Computed values

formula; functional; remark; result
I4/mcm Mo2B (101)/P3121 Te (10-10) interface; r²SCAN+rVV10; this method failed a lab check: work of separation; work of separation (WoS) 2.55 J/m^2
C2/c Y2SiO5 (20-1)/C2/c Nb2O5 (001) interface; r²SCAN+rVV10; -; "work of separation (WoS) 1.71 J/m^2; minimum distance across the interface d_min 1.95 angstrom; interfacial dipole -1.47 eV"
P-4m2 AlInAs2 (112) [zincblende (110)]/F-43m AlAs (110) interface; r²SCAN+rVV10; -; "interfacial separation energy per unit area 1.81 J/m^2; closest atomic contact across the interface 2.44 angstrom; interfacial dipole -0.08 eV"
R-3m KPrO2(0001) on I4/mmm La2O2Te(101); r²SCAN+rVV10; -; "work of separation (WoS) 1.06 J/m^2; minimum distance across the interface d_min 2.49 angstrom; interfacial dipole -2.94 eV"
P6/mmm YB2 (11-20)/P63/mmc Be (0001) interface; r²SCAN+rVV10; -; "work of separation (WoS) 2.37 J/m^2; minimum distance across the interface d_min 2.02 angstrom; ΔΦ (YB2 relative to Be) -2.39 eV"
Im-3m W (100)/P-3m1 PtSe2 (0001) interface; r²SCAN+rVV10; -; "work of separation (WoS) 2.69 J/m^2; minimum distance across the interface d_min 2.55 angstrom; ΔΦ (W relative to PtSe2) -0.53 eV"
Fm-3m NiO (100)/Fm-3m CaSe (100) interface; r²SCAN+rVV10; -; "work of separation (WoS) 0.69 J/m^2; minimum distance across the interface d_min 2.72 angstrom; interfacial dipole -0.30 eV"
Im-3m Cr (100)/F-43m GaN (100) interface; r²SCAN+rVV10; this method failed a lab check: work of separation; work of separation (WoS) 4.87 J/m^2
Os(0001) on Ta-ended TaN(0001) (tungsten carbide structure); r²SCAN+rVV10; -; "interfacial cleavage energy 6.60 J/m^2; work of adhesion W_ad (at most 2γ_metal) 6.60 J/m^2; Young's contact angle 36 °; vertical distance across the interface 2.30 angstrom"
P42/nmc HfO2(001) on Fd-3m Gd2Sn2O7(110); r²SCAN+rVV10; -; "work of separation (WoS) 1.33 J/m^2; minimum distance across the interface d_min 2.01 angstrom; interfacial dipole 1.48 eV"
I4/mmm Ba2ZrO4 (001)/F-43m TiCoSb (100) interface; r²SCAN+rVV10; -; "work of separation (WoS) 1.41 J/m^2; minimum distance across the interface d_min 1.85 angstrom; interfacial dipole -2.06 eV"
R-3m Sr2NBr (10-14)/Pm-3m ScF3 (110) interface; r²SCAN+rVV10; -; "work of separation (WoS) 0.89 J/m^2; minimum distance across the interface d_min 2.02 angstrom; interfacial dipole -3.32 eV"
P42/mnm TiO2 (100)/Pca21 Bi2MoO6 (110) interface; r²SCAN+rVV10; -; "work of separation (WoS) 0.69 J/m^2; minimum distance across the interface d_min 1.79 angstrom; interfacial dipole 1.18 eV"
Fm-3m TaC (100)/P63/mmc WSe2 (0001) interface; r²SCAN+rVV10; this method failed a lab check: work of separation; work of separation (WoS) 0.61 J/m^2
Fddd Sc2S3 (001)/P42/mnm GeO2 (100) interface; r²SCAN+rVV10; -; "work of separation (WoS) 0.46 J/m^2; minimum distance across the interface d_min 2.17 angstrom; interfacial dipole -0.68 eV"
Pnma P2O5 (100)/P2/c MgWO4 (110) interface; r²SCAN+rVV10; -; "work of separation (WoS) 0.51 J/m^2; minimum distance across the interface d_min 2.05 angstrom; interfacial dipole -0.41 eV"